Computed values

Within DFT (PBEsol), L10 PdPt in P4/mmm is found to have a cell volume per atom of 14.8 A^3/atom.
Ta₂NbGe₆ in C222 was studied in DFT (PBEsol), where its cell volume per atom equals 15.8 A^3/atom.
Within r2SCAN meta-GGA, LaYPt4Si4 in Cmmm is found to have a mean density of states in a window of roughly ±0.4 eV centred on E_F of 0.339 states/eV per atom.
Within r²SCAN+rVV10, AgBiAsI in R3m is found to have a calculated widest band gap in the vicinity of the Fermi level of 0.356 eV.